Calculated properties

crystal  system  method  result
intermediate minimum on the potential energy surface for the gas-phase ligand exchange ZrCl₄ + AlH(CH₃)₂ → ZrHCl₃ + Al(CH₃)₂Cl  singlet, with both the reactant and the product bonds  ωB97X-D3(BJ)  Al–Cl distance (bond formed in the reaction) 2.24 Å; Mayer bond order (MBO) of the Al–Cl bond created during the reaction 0.73
association complex formed by RhCl₃ and Al(C₂H₅)₃ in the gas phase before they exchange ligands to yield Rh(C₂H₅)Cl₂ and Al(C₂H₅)₂Cl  singlet spin state  ωB97X-D3(BJ)  Al–Cl distance (bond formed in the reaction) 3.53 Å; Mayer bond order (MBO) of the Al–Cl bond created during the reaction 0.00
gaseous AlCl2(NMe3)⁺  singlet, cation of: dichloro(trimethylamine)aluminium  ωB97X-D3(BJ)  central atom–ligand distance d(Al–Cl) 2.039 Å; distance between Al and N 1.921 Å; θ(Cl–Al–Cl) 131 degrees; smallest Cl–Al–N bond angle 113 degrees; maximum Cl-Al-N angle 115 degrees
product complex for the gas-phase ligand-exchange reaction WCl₅ + AlH₃ → WHCl₄ + AlH₂Cl  doublet state  ωB97X-V  Al–Cl distance (bond formed in the reaction) 2.09 Å; Mayer bond order (MBO) of the Al–Cl bond created during the reaction 1.20